Calculated properties

r²SCAN gives Cu2MnSiSSe3 (Cm) a max. atomic spin moment m_s of 4.359 μB and a median optical transition energy E_med of 5.014 eV. r²SCAN predicts that Ga2Al2NSb3 (C2) has a calculated bandgap of 0.29 eV. MACE-MPA-0 (machine-learned potential) predicts that rhombohedral NbSn3S7Se (R3m, #160) has an arithmetic mean of the Voigt and Reuss shear moduli of 21.88 GPa, a Hill Young's modulus E_H of 55.14 GPa, an elastic constant C11 of 70.65 GPa, an elastic constant C12 of 22.80 GPa, an elastic constant C13 of 19.08 GPa and an elastic constant C33 of 82.10 GPa. HSE predicts that rhombohedral CdSiCl6 (R-3, #148) has a bulk modulus of 29 GPa. HSE predicts that monoclinic Ga2Si2S5O (Cm, #8) has a calculated bandgap of 2.03 eV. r²SCAN predicts that trigonal Mn2Pt5Co (P3m1, #156) (+3% (0001) biaxial strain) has an electronic density of states near the Fermi level (within about 0.2 eV) of 0.720 states/eV per atom, a spin polarisation near the Fermi level of 9.05 % and a max. atomic spin moment m_s of 4.008 μB. N12 predicts that cubic CsLi3Ta4Se12 (Im-3, #204) has a mean atomic volume of 22.1 Å^3/atom. PET-MAD-S 1.6 (machine-learned potential) predicts that tetragonal Ir4HgGa3 (P4/mmm, #123) has a mean atomic volume of 14.7 Å^3/atom. PET-OMAD-S (machine-learned potential) predicts that tetragonal LiCd2GaTe4 (I-42m, #121) has a bulk modulus of 34 GPa. r²SCAN gives rhombohedral Li2InBiBr6 (R-3, #148) a lowest zone-centre optic mode frequency (negative when imaginary) of 36.93 cm-1. HSE gives hexagonal HfFe6Ge4Si2 (P6/mmm, #191) (remark: doubtful: this method may have relaxed the cell to another structure than the given one) an electronic density of states near the Fermi level (within about 0.4 eV) of 0.256 states/eV per atom and a max. atomic spin moment m_s of 2.886 μB. rVV10 gives CO2 (P42/mnm) (at 1.5 GPa) a calculated bandgap of 6.27 eV.